Ca3GaGe3 [Imm2] was studied in r²SCAN, where its distance between the nearest gallium and germanium atoms equals 2.46 Å, its nearest-neighbour Ge–Ge distance equals 2.53 Å and its distance between the nearest calcium and germanium atoms equals 3.04 Å.